Calculated properties

We ran r²SCAN+U on RhCu2O2F (P-1, no. 2) (remark: the magnetic order is undecided) and found that its net moment is 0.04 μB/atom.
When the aluminum rhodium titanium oxide AlRhTiO5 (P2/c, no. 13) (nonmagnetic calculation) is calculated with r²SCAN+U, the volume is 9.8 Å³/atom.
When Sr2RhO5 (Pnma) is calculated with r2SCAN, the volume is 13.3 Å³/atom.
We ran r²SCAN+rVV10 on In4As2Se3 (C2, no. 5) and found that its density is 5.51 g/cm³, its energy above competing phases is 38 meV/atom and its cohesive energy is 3.25 eV/atom.
When NiV2Cl6 (R-3) is calculated with r²SCAN+U, the bulk modulus is 18 GPa.
When Nb2SeO6 (P2, no. 3) is calculated with r²SCAN+rVV10, the volume is 13.8 Å³/atom.
When BiAg2IO6 (C2/m, no. 12) is calculated with r²SCAN+rVV10, the volume is 13.4 Å³/atom.
We ran r²SCAN with spin-orbit coupling on BeGe2Sb2 (C2/m, no. 12) and found that its band gap by r2SCAN with spin-orbit coupling is 0.00 eV.
We ran r2SCAN on the vanadium chromium gallium nitride V2Cr4Ga3N3 (Cmcm, no. 63) and found that its shear modulus is 106 GPa and its Young's modulus is 257 GPa.
When the scandium rhodium oxide ScRh3O6 (Pc, no. 7) is calculated with r2SCAN, the density is 7.21 g/cm³, the energy above competing phases is 19 meV/atom, the cohesive energy is 5.35 eV/atom and the states at Fermi level is 0.04 per eV per atom.
When the Co-Ti-In compound Co2TiIn (P6_3/mmc, no. 194) is calculated with r2SCAN, the volume is 14.9 Å³/atom.
We ran PBEsol on Zr4V3CrAs4 (Pm) and found that its volume is 16.0 Å³/atom.